Computed values

Task: estimate the LDA result for the SnS-type monolayer Si2SSe with Si and S in the upper half and Si and Se in the lower half (in a form that is relaxed from a start with the two planes slid opposite ways, and the metals close together between the chalcogens, on the polar form's lattice) (remark: not checked against measurements; the gap closes away from the polar form, so it's sensitive to the k-mesh; the gap closes, so it's sensitive to the k-mesh).
Answer: total-energy difference E − E(polar) -865.70 meV per 4-atom cell